Simulation summary

We ran r²SCAN on rosiaite-type SrSb₂O₆ and found that its mean lattice thermal conductivity at 300 K is 10.58 W/(m K), its lattice thermal conductivity across the c axis at 300 K is 13.36 W/(m K), its lattice thermal conductivity along the c axis at 300 K is 5.040 W/(m K) and its mean lattice thermal conductivity at 300 K with a single isotope of each element is 10.65 W/(m K).